Computed values

| compound | symmetry | functional | elastic Debye temperature θ_D [K] |
|---|---|---|---|
| Ir3 Rh1 | Fmmm | DFT-PBEsol | 463.6 |
| Al1 La2 Ru2 | C2/c | DFT-PBEsol | 214.7 |
| ZrTi2Mn | P4/mmm | DFT-PBEsol | 319.3 |
| Fe2 Ni3 Pt5 | C2/m | EAM (force field) | 260.5 |
| MgZrCo | Cmcm | DFT-PBEsol | 328.8 |
| As1 K4 Li2 Sb1 | Amm2 | PET-OMat-S (machine-learned potential) | 206.0 |
| Ag2 Au2 Pd5 Sn3 | Imm2 | PET-MAD-S 1.6 (machine-learned potential) | 183.5 |
| O5 Sc6 | C2/m | DFT (r2SCAN) | 632.0 |
| Ga2 Sn1 Sr1 Zn1 | Imm2 | DFT-PBEsol | 224.7 |
| SrAl2S2Se2 | Cccm | DFT (r2SCAN) | 292.0 |
| Al2 Cu3 Y2 | C2/m | DFT (r2SCAN) | 336.8 |
| BaTa2Se3S3 | Cm | PET-MAD-S 1.6 (machine-learned potential) | 184.4 |